{"compound": "c-boron nitride", "system": "carbon–beryllium complex (C_N–Be_B), charge -1, spin 1/2, about C3v symmetry, nucleus: B with 4 N at 1.53 to 1.58 Å, 4.08 Å from the atom with the most spin, mean of 3 alike", "method": "r2SCAN on HSE06 geometries", "remark": "in a test radical the isotropic part was over 25% off the all-electron value", "a_iso(¹¹B) [MHz]": 3.83, "A_dip(¹¹B) (A∥ = A_iso + 2A_dip) [MHz]": 1.01}
{"compound": "a-Hf0.5Zr0.5O2-coated a-SiO2", "system": "Zr atom (bonded to 6 O at 2.03 to 2.44 Å; 2.1 Å from the defect's centre; 4.8 Å into the amorphous Hf0.5Zr0.5O2 from the other interface) at an O vacancy (charge 0; 5.6 Å into the amorphous Hf0.5Zr0.5O2 from the interface) in a stack", "method": "HSE06 ΔSCF", "remark": "atoms' shifts narrowly missed their lab check; one small model of the interface; includes a wider rearrangement of the stack", "Zr 3d core-level shift with respect to the mean binding energy in the interior of a-Hf0.5Zr0.5O2 without the defect [eV]": -1.84}
{"compound": "gas-phase abstraction reaction between Ir(Me-amd)(CO)2 and chlorine atoms producing Ir(CH3NC(CH3)NCH2)(CO)2 plus HCl", "system": "Me-amd: N,N'-dimethylacetamidinate", "method": "PW6B95-D3(BJ)//ωB97X-D3(BJ)", "remark": "the same calculation in ωB97M-V missed its lab check on activation energies", "298 K activation enthalpy for the doublet channel measured from the separated-reactant asymptote [kJ mol⁻¹]": -66.5}
{"compound": "sinoite (disilicon dinitride oxide)", "system": "chromium substituting for silicon, spin magnetic moments of 3 and 4 μB in charge states -1 and -2, respectively", "method": "r²SCAN", "remark": "such values missed their lab check", "free-to-bound emission linewidth at 0 K (hole capture in charge state -2) [eV]": 0.60}
{"compound": "clean (100) surface of copper", "system": "band of the rock of CH3 bonded to N (the 2nd highest in wavenumber of 4 such; one mode per cell) at the reacting site after the step SiMe3(NMe2) → SiMe3* + NMe2*, cell area 1.0 nm²", "method": "GGA-PBEsol", "remark": "such values missed their lab check in r2SCAN+rVV10; the product may have lower forms", "band position (harmonic approximation) [cm^-1]": 1088}
{"compound": "aqueous cleavage of the Si-O bond of Si(C(CH3)3)(CH3)2-OSiH3 (a cluster model of a silylated oxide or low-k film) by HF", "system": "with 3 extra water molecules treated explicitly, 1 mol L⁻¹ etchant, direct pathway involving no adduct", "method": "ωB97M-V/SMD//B3LYP-D4", "remark": "this method missed its lab check", "gas-phase electronic contribution to the activation free energy at 25 °C [kJ mol⁻¹]": 87.3, "continuum solvation contribution to ΔG‡ at 25 °C [kJ mol⁻¹]": -29.1, "ΔZPE‡ at 25 °C [kJ mol⁻¹]": 3.5, "thermal contribution to the activation enthalpy (excluding zero-point energy) at 25 °C [kJ mol⁻¹]": -3.0, "−TΔS‡ at 25 °C [kJ mol⁻¹]": 59.7}
{"compound": "an extra Mg atom in amorphous SiOₓ with x = 1.75", "system": "charge 0, mean over cells", "method": "r²SCAN", "remark": "not checked against measurements; the glass is a bond-switching model; an electronic state is unsure", "migration barrier over 10 Å from the lowest-energy site [eV]": 2.76}
{"compound": "NaCl-type yttrium monosulfide", "method": "PBEsol + Boltzmann transport", "remark": "the same calculation in r2SCAN missed its lab check", "ρph(295 K) [μΩ·cm]": 18.4, "ρph(373 K) [μΩ·cm]": 23.6}
{"compound": "the reaction NbBr5* → NbBr4* + Br* on Si-terminated NbSi2(10-12) precovered with 5.2 I per nm²", "system": "1.53 nm² cell", "method": "harmonic transition-state theory on rev-vdW-DF2", "remark": "this method missed its lab check on clean surfaces' barriers; the saddle has no imaginary mode on a rigid slab; the surface itself rearranges; the layer rearranges into a higher form than its reference, and a lower one may exist; may be too fast, as any rise to the separated fragments isn't counted", "base-10 logarithm of the reaction probability per incident gas molecule at 300 °C, if not blocked by the layer": -9.2}
{"compound": "amorphous In-Ga-Zn-O (In:Ga:Zn = 3:1:1)", "system": "O atom (bonded to 1 In, 1 Ga and 1 Zn; 2.48 Å from the defect) at an O vacancy holding one H (charge +1; as H on metal; the missing O was bonded to 2 In and 2 Zn; nearest metals Zn at 1.5 Å, In at 2.2 Å, In at 2.3 Å, Zn at 2.3 Å and Zn at 3.4 Å)", "method": "r²SCAN", "remark": "such values missed their lab check; a learned potential made the glass; the sign means little, as η is near 1", "C_Q (e²qQ/h) of ¹⁷O [MHz]": -3.03, "EFG asymmetry parameter η": 1}
{"compound": "wurtzite zinc(II) oxide", "system": "tin–fluorine complex (Sn_Zn–F_O), most stable configuration of each charge state", "method": "DD-r2SCAN", "remark": "not checked against measurements", "lowest principal elastic dipole moment at charge +1 and EF = Ev (positive sign: defect expands the lattice) [eV]": 9.1, "middle of the three eigenvalues of the elastic dipole P, charge state q = +1, Fermi level pinned at the VBM, P > 0 for expansion [eV]": 10.8, "largest principal elastic dipole component, q = +1, Fermi level referenced to and set at the VBM (positive sign for lattice dilation) [eV]": 14.6}
{"compound": "MoF6 adsorbed on bare hexagonal La2O3(0001)", "system": "molecular adsorption, coverage 0.83 nm⁻²", "method": "ωB97M-V//r2SCAN+rVV10", "remark": "not checked against measurements; partly dissociated, with a bond stretched by over 18%; at best metastable, as a reacted form is lower in r2SCAN+rVV10; a bond of the surface opens", "adsorption energy E_ads (negative = exothermic) [eV]": -3.13}
{"compound": "zinc-blende GaAs", "space_group": "F-43m", "system": "Ga on As's site next to a vacancy of As, charge 0, spin 1/2, about C1 symmetry, nucleus: Ga with 1 Ga at 2.41 Å and 3 As at 2.45 to 2.50 Å, 2.41 Å from the atom with the most spin", "method": "PBEsol on HSE06 geometries", "net spin within the atom's Voronoi cell [electrons]": 0.018}
{"compound": "reaction Pt(CH2CHCH2)2* → Pt(CH2CHCH2)* + CH2CHCH2* on Si-terminated PtSi(011) (axes b < a < c) precovered with 3.8 CH3 per nm²", "system": "surface cell area 1.58 nm²", "method": "harmonic transition-state theory on rev-vdW-DF2", "remark": "this method missed its lab check on clean surfaces' barriers; the layer rearranges into a higher form than its reference, and a lower one may exist; only an estimate, as no saddle converged; may be too fast, as any rise to the separated fragments isn't counted", "log₁₀ of the forward rate constant kf (s⁻¹) at 200 °C": 9.3, "log₁₀ of the forward rate constant kf (s⁻¹) at 300 °C": 10.0, "log₁₀ of the forward rate constant kf (s⁻¹) at 400 °C": 10.6, "base-10 logarithm of the reaction probability per incident gas molecule at 300 °C, if not blocked by the layer": 0.0}
{"compound": "gas-phase dissociation Ti(CH2tBu)Cl3 → TiCl3 + CH2tBu", "method": "ωB97M-V//ωB97X-D3(BJ)", "remark": "not checked against measurements", "bond dissociation energy at 0 K [eV]": 2.03}
{"compound": "otherwise unpassivated GaN(10-10) surface", "system": "reaction H2(g) + C2H5* → H* + C2H6(g) (exchange with a surface group; the molecule's H atom bonds to the surface group's C atom, and the rest of the molecule stays on the surface) at a surface Ga atom, H on an adjacent N, 1.32 nm² surface cell", "method": "rev-vdW-DF2//r2SCAN+rVV10", "remark": "not checked against measurements", "Ea from the adsorbed state [eV]": 1.16, "transition state energy with respect to the isolated reactants [eV]": 1.05, "backward barrier from the adsorbed products [eV]": 0.98, "Ea,overall incl. desorption (largest energy increase from any state to a later one) [eV]": 1.16}
{"compound": "hydroxylated α-Al2O3(0001) (15.3 bridging OH/nm²)", "system": "O atom (in C4H10AlO4; bonded to C and Al; accepting 2 H bonds from O) of the adsorbed product of the step O-AlMe(OiPr)* + O3 → O-AlMe(OCMe2-OOOH)* (earlier: AlMe2(OiPr) monomer binds at O-H and loses Me as CH4), at a coverage of 0.73/nm²", "method": "HSE06 ΔSCF on r2SCAN+rVV10 geometries", "remark": "not checked against measurements; the product may have lower forms", "ΔBE(O 1s) vs. O bonded to C and Al in AlMe2(OiPr)(g) [eV]": -1.52}
{"compound": "polar orthorhombic hafnium dioxide", "space_group": "#29", "system": "silicon–magnesium complex (Si_Hf–Mg_Hf), charge -3, C1 symmetry, local vibrational mode: the highest of 2, mainly a stretch of O-Si", "method": "r²SCAN", "remark": "its lab check passed, but had no case like this", "harmonic vibrational frequency shift on substituting ³⁰Si for the defect's ²⁸Si [cm^-1]": -5.2, "change in harmonic vibrational frequency on ¹⁸O labelling of one ¹⁶O lying 1.67 Å from the Si of the defect [cm^-1]": -28.4}
{"compound": "amorphous In-Ga-Zn oxide (In:Ga:Zn = 1:4:1)", "system": "O atom (bonded to 2 In and 2 Ga; 3.36 Å from the defect) at an O vacancy (charge +2; the missing O was bonded to 3 In and 1 Ga; nearest metals In at 2.4 Å, In at 2.5 Å, In at 2.5 Å, Ga at 2.5 Å and Ga at 3.2 Å)", "method": "HSE06 on r2SCAN geometries", "remark": "such values missed their lab check; a learned potential made the glass; includes a lasting rearrangement of the glass", "C_Q (e²qQ/h) of ¹⁷O [MHz]": -2.65}
{"compound": "thermal ALD of NiAl on Al-terminated NiAl(100) from Ni(Me-amd)2, then AlH3(N(CH3)3)", "system": "doses: 10 Pa for 2 s then 100 Pa for 10 s, with 5 s purges, Me-amd: N,N'-dimethylacetamidinate", "method": "a mean-field microkinetic model on r2SCAN+rVV10//rev-vdW-DF2 (worse than guessing on published processes)", "remark": "this model missed its lab check; growth from the precursor alone may be false; the precursor already loosens a ligand as it lands; the model has no sink for the precursor's carbon, so any that stays limits growth; saturation is unsure, as dense layers rebuild the surface; unlimited, CVD-like growth from an endless supply of gas, off the film's composition, with solid C favoured; the co-reactant alone keeps depositing its own metal; not yet steady", "net number of Al atoms deposited per unit area per cycle at 200 °C [atoms/nm²]": 1300, "net number of Ni atoms deposited per unit area per cycle at 200 °C [atoms/nm²]": 1.8}
{"compound": "sublimation 1/2 Mn2(C7H12N3)2(C5H5)2(s) → MnC12H17N3(g) (C7H12N3 has SMILES C1CN=C2[N-]CCCN2C1)", "system": "molecular crystal, sp. gr. P-1, Z(primitive) = 1", "method": "r2SCAN+rVV10//rev-vdW-DF2", "remark": "the same calculation in rev-vdW-DF2 missed its lab check on differences between like compounds; the crystal's bond lengths may be wrong, to judge by measurements", "static-lattice sublimation energy [kJ mol⁻¹]": 172.0, "heat of sublimation at 298 K [kJ mol⁻¹]": 166.5}
{"compound": "gaseous Bi(OH)3", "system": "name: trihydroxobismuth", "method": "G0W0@ωB97X-D3(BJ)//ωB97X-D3(BJ)", "remark": "not checked against measurements", "binding energy of the occupied level numbered 2 from the HOMO, degenerate sets counted once [eV]": 11.3, "binding energy of the occupied level numbered 3 from the HOMO, degenerate sets counted once [eV]": 12.4, "binding energy of the occupied level numbered 4 from the HOMO, degenerate sets counted once [eV]": 12.5, "binding energy of the occupied level numbered 5 from the HOMO, degenerate sets counted once [eV]": 14.5, "binding energy of the occupied level numbered 6 from the HOMO, degenerate sets counted once [eV]": 16.2, "binding energy of the occupied level numbered 7 from the HOMO, degenerate sets counted once [eV]": 19.8}
{"compound": "amorphous In-Ga-Zn oxide (In:Ga:Zn = 2:1:3)", "system": "In atom (bonded to 6 O; to 5 O without the defect; 3.62 Å from the defect) at interstitial H (charge -1; as H on metal; nearest metals Zn at 1.7 Å, In at 1.9 Å, Zn at 2.9 Å, Zn at 3.4 Å and Ga at 3.5 Å)", "method": "HSE06 on r2SCAN geometries", "remark": "such values missed their lab check, which had only other elements; a learned potential made the glass; usually not the lowest form at this charge; includes a lasting rearrangement of the glass", "nuclear quadrupole interaction constant C_Q(¹¹⁵In) [MHz]": -232}
{"compound": "As-for-Ga substitution in a freestanding monolayer of GaS", "method": "r2SCAN+rVV10 with spin–orbit coupling", "remark": "such values missed their lab check", "(+/2+) charge transition level above the VBM [eV]": -0.07, "(+/2+) charge transition level below the CBM [eV]": 2.87, "charge-state transition energy E(+2/+1) on the absolute vacuum scale [eV]": -6.56, "(0/+) charge transition level above the VBM [eV]": 0.57, "donor ionization energy (0/+) [eV]": 2.23, "charge-state transition energy E(+1/0) on the absolute vacuum scale [eV]": -5.92}